r²SCAN+U predicts that RbNpO2(CO3) [Pmn21] has an other spins edge below the valence band top of 1.24 eV and an other spins edge above the conduction band bottom of 0.28 eV.